SSb2 (No. 164) by r2SCAN+rVV10 → solar absorptance of an opaque sample 49 %, visible light transmittance of a 10 nm film 14 %, width of the hyperbolic region 0.00 eV, average interband dielectric loss factor ε″ over the 800–2500 nm band 17
RbSH (R3m) by r2SCAN+rVV10 shifted to the HSE06 gap → ordinary index n_o at 589 nm (E ⊥ c) 1.73, refractive index for 589 nm light polarised parallel to the c-axis 1.72
Ca2Ir2Mg (No. 15) by r2SCAN → magnitude of the spin contribution to the iridium magnetic moment in the presence of SOC 0.18 μ_B, total spin magnetic moment with spin-orbit coupling 0.40 μB per formula unit
Ba4CeS6 (No. 167) by r2SCAN+rVV10 shifted to the HSE06 gap → calculated excess of the optical onset over the energy gap 0.28 eV, lowest photon energy with direct absorption coefficient α_dir ≥ 10 μm⁻¹ 2.87 eV, coefficient of direct absorption for 589 nm light 0.00 per μm, limiting efficiency of a 0.5-micrometre-thick solar cell based on the direct absorption spectrum 7.2 %
Hf5Sc2Zr4 (No. 12) by r2SCAN → interband ε_2 at 0.5 eV 74, interband ε_2 at 0.75 eV 43, interband ε_2 at 1 eV 39, interband ε_2 at 1.25 eV 32, interband ε_2 at 1.5 eV 25, interband ε_2 at 2 eV 16
Ac3Pt4Si2 (No. 12) by r2SCAN → interband ε_2 at 0.5 eV 66, interband ε_2 at 0.75 eV 50, interband ε_2 at 1 eV 37, interband ε_2 at 1.25 eV 27, interband ε_2 at 1.5 eV 22, interband ε_2 at 2 eV 13
Au4Ge3PdSr2 (No. 115) by r2SCAN → interband ε_2 at 0.5 eV 64, interband ε_2 at 0.75 eV 32, interband ε_2 at 1 eV 27, interband ε_2 at 1.25 eV 16, interband ε_2 at 1.5 eV 13, interband ε_2 at 2 eV 16
AlGaMgTe4 (No. 82) by r2SCAN+rVV10 → Ga 4s orbital occupancy per atom 1.1, band center ε_4s − E_VBM of occupied Ga states -6.71 eV, Ga 4p orbital occupancy per atom 1.9, Al 3p orbital occupancy per atom 1.9, Te 5s orbital occupancy per atom 1.7, band center ε_5s − E_VBM of occupied Te states -10.57 eV
Cu4Na3S4 (No. 55) by r2SCAN → interband ε_2 at 0.5 eV 5.5, interband ε_2 at 0.75 eV 5.3, interband ε_2 at 1 eV 2.6, interband ε_2 at 1.25 eV 1.2, interband ε_2 at 1.5 eV 0.60, interband ε_2 at 2 eV 0.61
BiLa3Te3 (No. 148) by r2SCAN+rVV10 → average volume per atom 36.6 Å³/atom
K2Se3V (No. 2) by r2SCAN+rVV10 → E above hull 11 meV/atom, E_coh per atom 3.70 eV per atom, ρ 3.37 g/cm³
Cu4MgTiZn2 (No. 123) by r2SCAN → NN Cu–Zn separation 2.56 angstrom, NN Ti–Cu separation 2.56 angstrom, NN Mg–Cu separation 2.62 angstrom